[r2SCAN+SOC] cerium disilicide (CeSi2) (I41/amd, tetragonal): density of states within about 0.4 eV of the Fermi level = 1.883 states/eV per atom
[PBEsol] CaGaSn (P63/mmc), neutral Ca vacancy (next to 6 Sn), 36-atom cell: density of states within about 0.4 eV of the Fermi level = 0.184 states/eV per atom